Computed values

According to r²SCAN+rVV10, interstitial Au in zinc-blende InP [F-43m] has a distance between Au and its nearest neighbor P in the +1 charge state of 2.49 Å.